Within r2SCAN, monoclinic PbSi<sub>2</sub>O<sub>6</sub> (C2) is found to have a heat of formation of -2.19 eV atom⁻¹.
Within r²SCAN+U, monoclinic Li<sub>2</sub>FeF<sub>5</sub> (Cm) is found to have a heat of formation of -2.87 eV atom⁻¹.